hexagonal ZrWGe$_4$ (P6$_4$22), slab: large by RPBE (remark: +0.04 eV on another face) -> hydrogen adsorption energy minus nitrogen adsorption energy calculated with the RPBE functional 0.44 eV